Relaxed structures from a DFT study of an O vacancy near the interface of HfO2 on GaN(0001)

They can include metastable forms and reference structures, such as a clean host or a free molecule. Learned potentials proposed many of the starting structures, and made any amorphous part.

A periodic cell (Ga75H4Hf36N75O72), relaxed in HSE06:
262
Lattice="11.4785 0 0 -0.4415 11.47 0 0.3635 -0.1144 23.3649" pbc="T T T"
N 6.684 0.418 0.082
N 8.954 2.603 0.121
N 5.763 3.404 0.093
N 2.553 3.978 0.129
N 10.21 7.883 0.099
N 1.017 10.248 0.129
N 0.552 1.583 0.202
N 10.969 4.726 0.161
N 4.877 6.441 0.175
N 1.792 7.02 0.161
N 6.891 8.666 0.2
N 7.981 5.658 0.286
N 9.314 10.928 0.319
N 3.658 0.952 0.412
Ga 4.361 4.595 0.717
Ga 0.524 8.433 0.711
Ga 8.765 9.095 0.707
Ga 8.463 0.846 0.789
Ga 10.731 2.913 0.848
Ga 7.535 3.797 0.783
Ga 1.243 5.255 0.817
Ga 9.814 6.109 0.825
Ga 5.722 10.095 0.825
Ga 5.375 1.653 0.869
Ga 2.227 2.193 0.908
Ga 3.503 7.642 0.854
Ga 2.814 10.569 0.862
Ga 6.599 6.879 0.977
Ga -0.345 11.384 0.991
N 4.421 4.59 2.725
N 0.481 8.403 2.712
N 8.843 9.144 2.71
N 8.441 0.766 2.752
N 5.359 1.557 2.806
N 2.247 2.267 2.842
N 10.662 3.01 2.809
N 7.558 3.825 2.759
N 1.338 5.325 2.774
N 9.757 6.107 2.781
N 3.553 7.651 2.797
N 5.773 9.981 2.779
N 2.697 10.681 2.823
N 6.647 6.87 2.869
N 11.078 11.418 2.888
Ga 6.682 0.282 3.421
Ga 3.592 1.001 3.424
Ga 8.88 2.542 3.41
Ga 5.777 3.351 3.395
Ga 2.678 4.069 3.409
Ga 11.065 4.811 3.421
Ga 8.003 5.595 3.435
Ga 4.86 6.35 3.422
Ga 1.771 7.117 3.395
Ga 10.191 7.902 3.378
Ga 7.098 8.682 3.412
Ga 4.024 9.426 3.44
Ga 0.943 10.143 3.447
Ga 9.282 10.918 3.41
Ga 0.485 1.751 3.474
N 6.681 0.243 5.364
N 3.585 1 5.371
N 0.48 1.765 5.41
N 8.88 2.532 5.374
N 5.787 3.32 5.351
N 2.687 4.072 5.367
N 11.072 4.825 5.382
N 7.994 5.601 5.384
N 4.886 6.365 5.37
N 1.794 7.12 5.36
N 10.193 7.893 5.351
N 7.109 8.661 5.365
N 4.027 9.41 5.382
N 0.929 10.163 5.394
N 9.304 10.931 5.364
Ga 11.512 -0.028 6.004
Ga 8.442 0.744 6.011
Ga 5.357 1.522 5.971
Ga 2.257 2.278 5.989
Ga 10.64 3.048 6.034
Ga 7.557 3.812 5.996
Ga 4.457 4.581 5.99
Ga 1.358 5.339 6.009
Ga 9.761 6.113 6.014
Ga 6.657 6.879 6.002
Ga 3.559 7.631 6.007
Ga 0.471 8.384 6.021
Ga 8.871 9.156 6.022
Ga 5.79 9.93 6.008
Ga 2.699 10.685 6.004
N 5.369 1.501 7.909
N 2.262 2.277 7.931
N 7.571 3.804 7.946
N 4.472 4.578 7.932
N 2.698 10.682 7.948
N 11.519 -0.013 7.954
N 8.451 0.729 7.963
N 10.655 3.052 8.006
N 1.364 5.339 7.975
N 9.761 6.108 7.975
N 6.659 6.88 7.963
N 3.56 7.63 7.964
N 0.469 8.385 7.977
N 8.876 9.16 7.978
N 5.786 9.918 7.951
Ga 3.603 1.008 8.534
Ga 5.792 3.282 8.53
Ga 2.712 4.055 8.547
Ga 6.675 0.223 8.583
Ga 0.516 1.755 8.596
Ga 8.877 2.509 8.581
Ga 11.079 4.851 8.64
Ga 7.987 5.6 8.58
Ga 4.889 6.36 8.592
Ga 1.801 7.124 8.611
Ga 10.18 7.886 8.648
Ga 7.11 8.667 8.63
Ga 4.027 9.414 8.593
Ga 0.922 10.185 8.567
Ga 9.336 10.933 8.638
N 6.686 0.206 10.524
N 3.628 1.014 10.455
N 8.881 2.486 10.549
N 5.803 3.261 10.454
N 2.749 4.042 10.482
N 7.968 5.59 10.529
N 4.016 9.419 10.544
N 0.92 10.196 10.501
N 0.552 1.766 10.566
N 11.094 4.857 10.65
N 4.865 6.359 10.554
N 1.784 7.118 10.59
N 10.176 7.882 10.604
N 7.102 8.681 10.58
N 9.365 10.938 10.599
Ga 7.537 3.786 11.048
Ga 2.355 2.271 11.125
Ga 10.662 3.028 11.074
Ga 4.513 4.532 11.115
Ga 1.457 5.282 11.141
Ga 6.655 6.896 11.131
Ga 0.457 8.448 11.129
Ga 2.693 10.723 11.073
Ga 8.428 0.672 11.16
Ga 5.381 1.497 11.15
Ga 3.552 7.659 11.186
Ga 11.566 -0.017 11.255
Ga 9.692 6.121 11.296
Ga 8.865 9.162 11.335
Ga 5.757 9.945 11.26
O 5.352 1.285 12.947
O 10.592 2.782 12.922
O 7.513 3.674 12.915
O 4.791 4.226 12.936
H 8.845 9.249 12.889
O 2.494 11.033 12.853
O 2.487 2.399 13.017
O 2.058 5.271 12.954
O 6.405 6.89 12.969
O 0.636 8.614 13.002
O 0.327 0.086 13.123
O 8.298 0.608 13.078
O 9.272 6.222 13.072
O 3.389 7.864 13.069
O 5.629 9.927 13.116
Hf 8.807 2.462 13.9
Hf 1.545 7.04 13.912
Hf 0.695 1.936 13.991
Hf 6.44 5.098 14.073
Hf 3.916 0.824 14.157
Hf 5.145 8.039 14.161
Hf 3.352 4.347 14.342
Hf 1.233 10.205 14.325
O 4.704 6.036 14.601
Hf 6.884 11.085 14.61
O 11.457 5.983 14.703
O 6.833 9.001 14.939
Hf 9.441 6.17 15.011
O 1.882 0.797 15.131
O 8.975 4.079 15.056
O 3.091 10.444 15.146
O 1.487 3.41 15.219
O 10.461 1.834 15.37
O 3.979 2.532 15.443
O 5.57 0.386 15.522
O 7.747 1.687 15.497
O 2.426 5.905 15.459
O 7.439 6.28 15.533
O 1.465 8.283 15.491
O 6.02 4.084 15.756
O -0.139 10.159 15.797
O 8.56 10.725 15.839
O 4.312 8.382 16.09
O 9.711 7.931 16.208
Hf 0.71 4.952 16.354
Hf 7.867 8.851 16.606
Hf 10.718 0.171 16.669
Hf 5.99 2.215 16.698
O 9.995 5.241 16.844
Hf 4.213 10.393 16.831
Hf 9.369 3.125 16.903
Hf 2.547 2.208 17.044
Hf 3.017 7.163 17.015
O 6.259 10.15 17.104
Hf 0.044 8.593 17.168
O 4.615 5.823 17.306
O 2.4 4.309 17.426
Hf 6.634 5.428 17.393
O 0.837 1.219 17.518
O 0.718 6.589 17.55
O 7.528 3.421 17.56
O 3.559 0.496 17.652
O 11.372 3.633 17.674
O 6.975 7.459 17.835
O 2.05 8.879 17.891
O 9.825 1.42 18.042
O 4.433 2.835 18.093
O 10.68 10.197 18.2
O 6.083 0.875 18.317
O 8.246 9.563 18.617
O 8.432 5.711 18.828
O 4.429 9.818 18.808
Hf 3.745 4.77 18.879
Hf 10.402 5.545 18.863
O 3.233 6.833 19.082
O 10.304 7.591 19.14
Hf 6.386 10.525 19.131
Hf 11.572 2.227 19.193
O 5.843 4.826 19.211
O 2.247 2.461 19.309
Hf 4.284 1.125 19.571
Hf 8.027 7.571 19.597
O 10.072 3.645 19.667
Hf 2.917 8.92 19.781
Hf 9.667 10.458 19.944
O 1.835 4.972 20.311
O 6.494 8.82 20.314
O 2.34 10.755 20.312
O 8.356 0.108 20.403
O 11.357 0.595 20.397
O 5.711 -0.002 20.706
O 5.565 2.442 20.658
O 1.317 7.742 20.795
O 9.045 8.749 21.007
Hf 6.203 4.33 21.077
O 4.094 4.698 21.092
O 10.221 5.815 21.078
O 6.993 6.368 21.131
O 11.228 9.833 21.193
O 0.316 2.957 21.273
O 7.967 3.296 21.28
Hf 10.842 7.81 21.297
O 3.003 1.455 21.415
Hf 2.273 3.325 21.423
N 3.979 8.052 21.382
Hf 7.081 1.264 21.455
Hf 2.746 6.48 21.464
Hf 1.463 -0.065 21.614
Hf 10.018 3.862 21.682
Hf 5.899 7.859 21.917
H 8.235 5.758 22.657
H 9.781 10.835 22.675
H 3.953 0.92 22.757

A periodic cell (Ga75H4Hf36N75O72), relaxed in HSE06:
262
Lattice="11.4785 0 0 -0.4415 11.47 0 0.3635 -0.1144 23.3649" pbc="T T T"
N 6.709 0.475 0.06
N 9.001 2.707 0.147
N 5.807 3.51 0.113
N 11.07 4.811 0.148
N 10.251 7.938 0.074
N 6.934 8.699 0.148
N 1.026 10.326 0.088
N 0.642 1.797 0.183
N 2.634 4.064 0.154
N 8.032 5.733 0.32
N 1.855 7.104 0.27
N 9.365 11.034 0.259
N 3.705 1.012 0.437
N 4.931 6.61 0.449
Ga 8.799 9.169 0.642
Ga 0.546 8.5 0.718
Ga 8.494 0.938 0.767
Ga 7.57 3.889 0.821
Ga 4.437 4.729 0.753
Ga 9.871 6.162 0.82
Ga 5.807 10.116 0.782
Ga 0.149 0.068 0.918
Ga 5.422 1.741 0.866
Ga 10.758 3.05 0.878
Ga 1.312 5.334 0.888
Ga 2.85 10.611 0.862
Ga 2.326 2.276 1.003
Ga 6.692 7.008 1.049
Ga 3.546 7.835 0.957
N 8.473 0.836 2.731
N 0.506 8.48 2.718
N 8.881 9.222 2.674
N 0.081 0.044 2.827
N 5.397 1.625 2.805
N 10.695 3.088 2.832
N 7.594 3.892 2.787
N 4.463 4.657 2.766
N 1.38 5.39 2.829
N 9.804 6.168 2.783
N 5.805 10.042 2.76
N 2.722 10.755 2.828
N 2.293 2.342 2.899
N 6.714 6.946 2.938
N 3.574 7.738 2.891
Ga 6.716 0.34 3.407
Ga 3.638 1.059 3.445
Ga 8.912 2.603 3.419
Ga 5.812 3.416 3.417
Ga 4.905 6.43 3.432
Ga 1.796 7.196 3.427
Ga 10.215 7.973 3.369
Ga 7.145 8.764 3.425
Ga 0.964 10.224 3.435
Ga 9.325 10.989 3.374
Ga 0.515 1.823 3.486
Ga 2.729 4.147 3.458
Ga 11.101 4.883 3.454
Ga 8.053 5.66 3.461
Ga 4.058 9.51 3.467
N 10.214 7.945 5.347
N 9.337 10.984 5.339
N 6.709 0.292 5.355
N 3.614 1.049 5.386
N 0.506 1.815 5.418
N 8.909 2.578 5.38
N 5.816 3.366 5.369
N 2.716 4.124 5.404
N 11.098 4.876 5.406
N 8.028 5.647 5.407
N 4.917 6.417 5.389
N 1.811 7.174 5.388
N 7.139 8.724 5.377
N 4.055 9.473 5.406
N 0.949 10.22 5.387
Ga 11.535 0.022 6.006
Ga 8.47 0.786 6.003
Ga 5.387 1.566 5.979
Ga 2.284 2.325 6.002
Ga 10.665 3.095 6.044
Ga 7.586 3.856 6.006
Ga 4.49 4.634 6.007
Ga 1.383 5.391 6.031
Ga 9.788 6.167 6.029
Ga 6.687 6.932 6.005
Ga 3.586 7.683 6.011
Ga 0.489 8.44 6.023
Ga 8.901 9.212 6.02
Ga 5.818 9.984 6.019
Ga 2.718 10.735 6.013
N 5.385 1.528 7.914
N 2.279 2.304 7.942
N 4.492 4.608 7.946
N 11.534 0.019 7.956
N 8.467 0.756 7.957
N 10.673 3.081 8.013
N 7.588 3.832 7.955
N 1.38 5.367 7.992
N 9.78 6.141 7.987
N 6.677 6.913 7.968
N 3.576 7.661 7.97
N 0.482 8.418 7.979
N 8.894 9.192 7.976
N 5.804 9.949 7.96
N 2.71 10.714 7.956
Ga 3.62 1.035 8.544
Ga 5.808 3.307 8.534
Ga 6.691 0.253 8.584
Ga 0.532 1.783 8.603
Ga 8.895 2.534 8.579
Ga 2.729 4.082 8.553
Ga 11.094 4.878 8.648
Ga 8.002 5.63 8.581
Ga 4.907 6.391 8.596
Ga 1.815 7.154 8.611
Ga 7.128 8.694 8.633
Ga 4.04 9.442 8.593
Ga 0.934 10.213 8.571
Ga 9.351 10.961 8.635
Ga 10.195 7.919 8.652
N 6.69 0.219 10.522
N 3.635 1.025 10.466
N 8.89 2.495 10.545
N 5.808 3.269 10.455
N 2.757 4.049 10.486
N 7.975 5.602 10.526
N 4.019 9.428 10.544
N 0.925 10.202 10.503
N 0.559 1.776 10.576
N 4.871 6.37 10.559
N 1.788 7.125 10.589
N 10.181 7.897 10.608
N 7.111 8.689 10.583
N 9.371 10.948 10.593
N 11.099 4.866 10.655
Ga 7.545 3.797 11.034
Ga 8.433 0.68 11.145
Ga 2.362 2.281 11.132
Ga 10.666 3.039 11.08
Ga 4.519 4.541 11.115
Ga 1.462 5.288 11.136
Ga 6.662 6.902 11.137
Ga 0.464 8.452 11.134
Ga 2.699 10.731 11.072
Ga 11.57 -0.015 11.248
Ga 5.389 1.508 11.163
Ga 3.552 7.668 11.182
Ga 5.762 9.951 11.247
Ga 9.697 6.132 11.29
Ga 8.87 9.175 11.337
O 10.578 2.772 12.926
O 7.49 3.648 12.892
O 4.772 4.18 12.933
H 8.84 9.262 12.892
O 2.478 11.007 12.854
O 5.347 1.254 12.958
O 2.476 2.381 13.027
O 2.043 5.234 12.957
O 6.394 6.847 12.972
O 0.627 8.574 13.01
O 0.311 0.05 13.119
O 8.284 0.581 13.057
O 9.269 6.213 13.064
O 3.361 7.841 13.065
O 5.628 9.905 13.099
Hf 8.78 2.428 13.883
Hf 1.52 6.987 13.917
Hf 0.67 1.89 13.982
Hf 6.415 5.044 14.07
Hf 3.904 0.781 14.163
Hf 5.11 7.982 14.152
Hf 3.33 4.282 14.339
Hf 1.226 10.16 14.328
O 4.671 5.995 14.584
Hf 6.85 11.034 14.561
O 11.43 5.931 14.704
O 6.762 8.959 14.943
O 8.877 4.041 15.041
Hf 9.409 6.118 14.997
O 1.866 0.744 15.12
O 3.085 10.392 15.139
O 1.469 3.342 15.225
O 10.415 1.779 15.339
O 5.563 0.331 15.516
O 7.724 1.649 15.493
O 3.952 2.471 15.461
O 2.396 5.828 15.474
O 7.401 6.246 15.531
O 1.457 8.212 15.503
O 5.977 4.028 15.746
O 11.297 10.076 15.764
O 8.498 10.645 15.793
O 4.278 8.336 16.082
O 9.651 7.856 16.204
Hf 0.678 4.874 16.349
Hf 10.635 0.072 16.612
Hf 7.794 8.774 16.605
Hf 5.947 2.147 16.7
O 9.975 5.128 16.792
Hf 4.205 10.348 16.834
Hf 9.308 3.036 16.884
Hf 2.457 2.1 17.046
Hf 2.979 7.133 16.99
O 6.231 10.086 17.141
Hf -0.016 8.519 17.167
O 4.591 5.78 17.267
O 0.742 1.092 17.447
Hf 6.609 5.38 17.369
O 2.346 4.234 17.479
O 3.5 0.408 17.619
O 7.475 3.339 17.555
O 11.357 3.517 17.636
O 0.624 6.489 17.572
O 6.911 7.405 17.843
O 1.934 8.786 17.905
O 9.751 1.317 18.01
O 4.356 2.755 18.107
O 10.597 10.126 18.156
O 5.979 0.777 18.317
O 8.186 9.49 18.628
O 8.379 5.662 18.728
Hf 3.754 4.718 18.816
Hf 10.327 5.492 18.79
O 4.376 9.634 18.774
O 3.189 6.765 19.039
Hf 11.482 2.091 19.133
O 10.246 7.534 19.111
O 5.806 4.715 19.18
Hf 6.298 10.375 19.178
O 2.104 2.193 19.256
Hf 4.178 1.095 19.547
O 9.969 3.584 19.568
Hf 8.01 7.514 19.604
Hf 2.861 8.787 19.775
Hf 9.619 10.363 19.918
O 2.358 10.706 20.195
O 6.436 8.648 20.339
O 8.273 -0.001 20.399
O 11.269 0.512 20.457
O 2.545 4.624 20.576
O 5.611 -0.05 20.684
O 5.412 2.465 20.729
O 1.303 7.462 20.803
O 10.23 5.735 21.005
O 9.059 8.712 21.01
O 11.343 9.671 20.976
Hf 6.277 4.296 21.052
O 7.261 6.23 21.123
O 11.662 2.953 21.162
O 7.967 3.124 21.236
Hf 10.845 7.712 21.274
Hf 6.997 1.179 21.405
O 2.933 1.353 21.441
O 4.761 5.601 21.457
N 3.888 8.134 21.46
Hf 1.032 11.238 21.497
Hf 9.918 3.816 21.602
Hf 2.834 6.45 21.649
Hf 2.057 3.078 21.71
Hf 5.766 7.478 21.855
H 9.774 11.004 22.612
H 8.251 5.833 22.692
H 3.961 0.963 22.786

A periodic cell (Ga75H4Hf36N75O72, charge -1, net moment 1 μB), relaxed in HSE06:
262
Lattice="11.4785 0 0 -0.4415 11.47 0 0.3635 -0.1144 23.3649" pbc="T T T"
N 6.71 0.396 0.094
N 8.962 2.579 0.075
N 5.796 3.324 0.081
N 10.994 4.706 0.126
N 10.239 7.867 0.1
N 0.972 10.25 0.12
N 0.55 1.563 0.186
N 2.589 3.927 0.186
N 4.899 6.352 0.207
N 1.821 7.028 0.154
N 6.982 8.605 0.227
N 4.128 9.313 0.182
N 8.017 5.617 0.271
N 9.313 10.901 0.348
N 3.662 0.941 0.381
Ga 4.392 4.529 0.727
Ga 0.55 8.417 0.701
Ga 8.796 9.052 0.738
Ga 8.475 0.826 0.782
Ga 10.734 2.902 0.809
Ga 7.558 3.763 0.764
Ga 1.289 5.256 0.764
Ga 9.846 6.091 0.807
Ga 5.832 10.045 0.818
Ga 2.773 10.57 0.766
Ga 5.387 1.59 0.886
Ga 2.238 2.166 0.902
Ga 3.526 7.563 0.906
Ga 6.635 6.846 0.956
Ga -0.357 11.365 1.001
N 4.449 4.544 2.738
N 0.504 8.377 2.716
N 8.875 9.117 2.742
N 8.462 0.745 2.757
N 5.372 1.518 2.819
N 2.258 2.226 2.846
N 10.675 2.987 2.787
N 7.577 3.795 2.751
N 1.357 5.3 2.759
N 9.779 6.081 2.771
N 3.571 7.602 2.833
N 5.81 9.953 2.79
N 2.721 10.643 2.765
N 6.67 6.834 2.869
N -0.384 11.398 2.898
Ga 6.705 0.247 3.424
Ga 3.602 0.955 3.411
Ga 8.9 2.518 3.405
Ga 5.8 3.313 3.397
Ga 2.692 4.037 3.392
Ga 11.088 4.786 3.402
Ga 8.024 5.567 3.426
Ga 4.888 6.31 3.423
Ga 1.787 7.084 3.399
Ga 10.218 7.874 3.382
Ga 7.12 8.646 3.41
Ga 4.049 9.397 3.407
Ga 0.973 10.12 3.429
Ga 9.3 10.894 3.416
Ga 0.496 1.731 3.467
N 6.699 0.221 5.372
N 3.598 0.971 5.367
N 0.49 1.746 5.411
N 8.897 2.512 5.376
N 5.806 3.293 5.357
N 2.701 4.048 5.363
N 11.088 4.802 5.375
N 8.013 5.575 5.384
N 4.907 6.337 5.379
N 1.806 7.095 5.369
N 10.211 7.868 5.359
N 7.126 8.634 5.374
N 4.042 9.389 5.368
N 0.947 10.142 5.387
N 9.319 10.91 5.374
Ga 8.458 0.724 6.013
Ga 5.37 1.495 5.969
Ga 2.271 2.254 5.98
Ga 10.654 3.03 6.034
Ga 7.573 3.79 5.998
Ga 4.471 4.555 5.987
Ga 1.373 5.314 6.007
Ga 9.778 6.088 6.014
Ga 6.676 6.853 6.003
Ga 3.577 7.61 5.996
Ga 0.487 8.364 6.02
Ga 8.887 9.133 6.023
Ga 5.803 9.905 6.001
Ga 2.717 10.657 5.998
Ga 11.088 11.421 5.999
N 5.381 1.484 7.912
N 2.273 2.258 7.928
N 4.482 4.558 7.935
N 2.71 10.662 7.945
N 11.53 -0.029 7.954
N 8.462 0.714 7.968
N 10.664 3.039 8.01
N 7.581 3.789 7.952
N 1.374 5.321 7.979
N 9.772 6.09 7.982
N 6.673 6.861 7.97
N 3.572 7.614 7.962
N 0.479 8.369 7.981
N 8.89 9.143 7.985
N 5.797 9.902 7.951
Ga 3.613 0.987 8.53
Ga 5.802 3.265 8.536
Ga 2.721 4.037 8.547
Ga 6.688 0.206 8.585
Ga 0.525 1.74 8.592
Ga 8.886 2.494 8.585
Ga 11.09 4.838 8.649
Ga 7.999 5.583 8.591
Ga 4.899 6.343 8.59
Ga 1.813 7.108 8.61
Ga 7.12 8.651 8.628
Ga 4.038 9.397 8.594
Ga 0.933 10.169 8.566
Ga 9.346 10.918 8.642
Ga 10.19 7.868 8.655
N 6.697 0.197 10.53
N 3.636 0.995 10.451
N 5.81 3.25 10.464
N 2.756 4.028 10.484
N 7.974 5.58 10.545
N 4.025 9.409 10.548
N 0.926 10.186 10.5
N 0.555 1.756 10.564
N 8.884 2.477 10.552
N 4.87 6.348 10.556
N 1.791 7.11 10.591
N 10.18 7.869 10.617
N 7.109 8.673 10.579
N 9.369 10.931 10.607
N 11.099 4.852 10.664
Ga 2.363 2.253 11.118
Ga 10.664 3.021 11.074
Ga 7.545 3.773 11.067
Ga 4.516 4.522 11.123
Ga 6.657 6.892 11.133
Ga 0.463 8.44 11.133
Ga 2.699 10.708 11.083
Ga 8.435 0.668 11.181
Ga 5.386 1.483 11.151
Ga 1.469 5.273 11.153
Ga 3.558 7.649 11.191
Ga 11.573 -0.028 11.255
Ga 9.691 6.113 11.329
Ga 8.869 9.154 11.339
Ga 5.767 9.936 11.264
O 5.348 1.279 12.949
O 10.582 2.791 12.919
O 7.533 3.684 12.938
O 4.803 4.248 12.947
H 8.839 9.244 12.894
O 2.491 11.014 12.862
O 2.5 2.351 12.999
O 2.084 5.284 12.954
O 6.405 6.918 12.97
O 0.626 8.621 13.005
O 0.323 0.081 13.12
O 8.297 0.624 13.102
O 9.245 6.224 13.11
O 3.387 7.879 13.069
O 5.652 9.93 13.122
Hf 8.821 2.467 13.95
Hf 1.542 7.048 13.913
Hf 0.689 1.944 13.975
Hf 6.457 5.128 14.06
Hf 3.894 0.843 14.15
Hf 5.13 8.059 14.178
Hf 1.212 10.208 14.347
Hf 3.383 4.37 14.382
O 4.726 6.075 14.608
Hf 6.865 11.094 14.63
O 11.445 6.002 14.7
O 6.795 9.012 14.999
O 1.852 0.819 15.147
O 1.499 3.451 15.127
O 9.012 4.096 15.102
Hf 9.441 6.176 15.054
O 3.066 10.484 15.163
O 10.451 1.818 15.345
O 2.436 5.93 15.439
O 5.558 0.41 15.524
O 7.732 1.719 15.534
O 3.961 2.534 15.456
O 1.471 8.304 15.489
O 7.437 6.279 15.557
O 5.97 4.107 15.727
O 11.31 10.158 15.812
O 8.514 10.727 15.865
O 4.269 8.418 16.099
Hf 0.715 4.932 16.332
O 9.664 7.927 16.282
Hf 10.693 0.185 16.667
Hf 5.965 2.25 16.705
Hf 7.814 8.881 16.685
Hf 4.189 10.432 16.843
O 10.043 5.251 16.918
Hf 2.479 2.195 17.041
Hf 9.362 3.162 16.973
Hf 2.964 7.194 17.011
O 6.211 10.195 17.146
Hf -0.002 8.601 17.22
O 4.546 5.842 17.282
O 2.411 4.308 17.36
Hf 6.545 5.476 17.37
O 11.458 3.453 17.47
O 0.785 6.602 17.479
O 0.838 1.09 17.554
O 7.493 3.526 17.57
O 3.573 0.56 17.657
O 6.824 7.498 17.852
O 2.001 8.938 17.916
O 9.787 1.438 18.043
O 4.446 2.904 18.111
O 10.52 10.207 18.188
O 6.083 0.94 18.333
O 8.087 9.566 18.718
O 4.359 9.898 18.834
Hf 3.69 4.782 18.869
Hf 10.418 5.744 18.889
O 8.477 5.955 18.901
O 3.235 6.913 19.104
O 10.698 7.736 19.128
Hf 11.578 2.251 19.155
O 2.227 2.472 19.234
O 5.833 4.972 19.232
Hf 6.292 10.617 19.189
O 10.109 3.756 19.526
Hf 4.257 1.262 19.597
Hf 7.693 7.631 19.736
Hf 2.84 8.95 19.751
Hf 9.59 10.496 19.953
O 1.857 5.017 20.128
O 11.334 0.62 20.346
O 8.305 0.158 20.444
O 6.184 8.886 20.445
O 2.298 10.752 20.403
O 5.595 2.53 20.631
O 5.66 0.114 20.746
O 1.374 7.925 20.931
O 9.002 8.676 20.907
O 4.059 4.623 21.044
Hf 6.154 4.441 21.098
O 10.3 5.871 21.06
O 0.284 2.995 21.203
O 6.852 6.476 21.24
O 7.973 3.416 21.251
Hf 10.857 7.887 21.297
O 11.082 9.925 21.285
O 2.96 1.567 21.392
Hf 2.724 6.486 21.411
Hf 7.058 1.366 21.508
Hf 2.244 3.474 21.458
Hf 1.409 0.016 21.635
Hf 10.016 3.914 21.61
Hf 5.61 7.955 22.086
H 3.972 0.948 22.73
H 8.247 5.742 22.651
H 9.808 10.773 22.707
